Computed values

Calculations on the (101) surface of LiTiPd6 (P4/mmm) with DFT-r2SCAN yield a specific surface energy of 1.66 J m⁻².
Calculations on Nb2B3(111) surface (Cmcm) with DFT-r2SCAN yield a specific surface energy of 2.69 J m⁻².